B-Ta2O5, As_O, on the 8f site with 2 Ta neighbours at a mean 1.92 Å by DD-RSH-CAM -> distance from the As atom to its nearest neighbour, O (charge +7) 1.77 Å, displacement of the As atom from the lattice site (charge +7) 2.14 Å